formula, case, method, remark, overall mean magnitude of the ¹⁷O NMR quadrupolar coupling C_Q [MHz], mean absolute ¹⁷O quadrupolar coupling constant C_Q over the 53 sites coordinated by 3 metal atoms [MHz], mean absolute ¹⁷O quadrupolar coupling constant C_Q over the 43 sites coordinated by 4 metal atoms [MHz]
a-InGaZnO4 cooled at a rate of 270 × 10¹² K/s, "96 O atoms, defect-free quenched configuration #1", r2SCAN, such values missed their lab check; a learned potential made the glass, 3.76, 4.85, 2.42